{"compound": "VSe5", "space_group": "Cmcm", "system": "at a temperature of 300 K", "method": "r²SCAN+rVV10", "frequency below which heat is carried in 100 nm grains (50%) [cm-1]": 63, "frequency below which heat is carried in 100 nm grains (90%) [cm-1]": 124}
{"compound": "Sr3Ga2N4", "space_group": "Pnna", "system": "electrons", "method": "r²SCAN+SOC", "Seebeck coefficient at 600 K (doping 1e+18 per cm³) [μV/K]": -421, "Seebeck coefficient at 600 K (doping 1e+19 per cm³) [μV/K]": -229, "Seebeck coefficient at 600 K (doping 1e+20 per cm³) [μV/K]": -80}
{"compound": "In4GeS4", "space_group": "Pa-3", "system": "electron carriers", "method": "hybrid DFT (HSE06)", "Seebeck coefficient at 600 K (doping 1e+18 per cm³) [μV/K]": -358, "Seebeck coefficient at 600 K (doping 1e+19 per cm³) [μV/K]": -174, "Seebeck coefficient at 600 K (doping 1e+20 per cm³) [μV/K]": -52}
{"compound": "SmCoGe2", "space_group": "Cmcm", "method": "DFT (r2SCAN)", "rms displacement along one axis at 298 K (Sm) [Å]": 0.078, "rms displacement along one axis at 298 K (Co) [Å]": 0.080, "rms displacement along one axis at 298 K (Ge) [Å]": 0.083}